{"compound": "CdAl4Sb4S(11-20) slab", "space_group": "R3m", "system": "4.3 Å film", "method": "HSE06 hybrid DFT", "surface energy γ [J/m2]": 0.5}
{"compound": "CaFeNiAs2(100) slab", "space_group": "I-4m2", "system": "7.9 Å film", "method": "HSEsol", "remark": "not the ground state; doubtful: it includes the strain energy of another functional's geometry", "surface energy γ [J/m2]": 1.0}
{"compound": "Sc5SiS5(100) slab", "space_group": "C2/m", "system": "5.5 Å film", "method": "r2SCAN+D3(BJ)", "surface energy γ [J/m2]": 1.9}
{"compound": "La2Mn2CGe2(010) slab", "space_group": "C2/m", "system": "6.1 Å film", "method": "MACE-MPA-0 (machine-learned potential)", "surface energy γ [J/m2]": 1.3}
{"compound": "Sc5Ru4In", "space_group": "P4/mmm", "system": "(110) surface, 4.5 Å film", "method": "PET-MAD-S 1.6 (machine-learned potential)", "surface energy γ [J/m2]": 1.8}
{"compound": "Fr2SnI4(100) slab", "space_group": "I4/mmm", "system": "9.2 Å film", "method": "HISS+SOC", "remark": "doubtful: it includes the strain energy of another functional's geometry", "surface energy γ [J/m2]": 0.1}
{"compound": "orthorhombic Cu2GeSe3", "space_group": "Imm2", "system": "(010) surface, 5.8 Å film", "method": "r2SCAN+D3(BJ)", "remark": "doubtful: it includes the strain energy of another functional's geometry", "surface energy γ [J/m2]": 0.5}
{"compound": "orthorhombic YFO(100) slab", "space_group": "Pnma", "system": "5.5 Å film", "method": "GGA-PBEsol", "surface energy γ [J/m2]": 1.1}
{"compound": "BaPdCuGa(11-20) slab", "space_group": "R3m", "system": "8.7 Å film", "method": "HSE06 hybrid DFT", "remark": "doubtful: it includes the strain energy of another functional's geometry", "surface energy γ [J/m2]": 0.8}
{"compound": "Hf2FeIn", "space_group": "P4/mmm", "system": "(110) surface, 10.7 Å film", "method": "HSE06 hybrid DFT", "remark": "doubtful: it includes the strain energy of another functional's geometry", "surface energy γ [J/m2]": 1.7}
{"compound": "Au3Sn3Bi", "space_group": "R-3", "system": "(0001) surface, 12.1 Å film", "method": "TM", "remark": "doubtful: it includes the strain energy of another functional's geometry", "surface energy γ [J/m2]": 0.5}
{"compound": "Y2PdGe2(100) slab", "space_group": "P4/mbm", "system": "10.1 Å film", "method": "r2SCAN+SOC", "surface energy γ [J/m2]": 1.3}
{"compound": "VAlO3", "space_group": "P21/m", "system": "(001) surface, 14.0 Å film", "method": "HSE06 hybrid DFT", "remark": "not the ground state", "surface energy γ [J/m2]": 0.6}
{"compound": "Y3NiAl3Ge2(10-10) slab", "space_group": "P-62m", "system": "6.0 Å film", "method": "optB86b-vdW", "remark": "doubtful: it includes the strain energy of another functional's geometry", "surface energy γ [J/m2]": 1.4}
{"compound": "MgPd3Au3(0001) slab", "space_group": "P6_3/m", "system": "9.3 Å film", "method": "EAM (force field)", "surface energy γ [J/m2]": 1.0}
{"compound": "Mg5Zr4(100) slab", "space_group": "I4/mmm", "system": "9.8 Å film", "method": "r2SCAN meta-GGA", "surface energy γ [J/m2]": 1.1}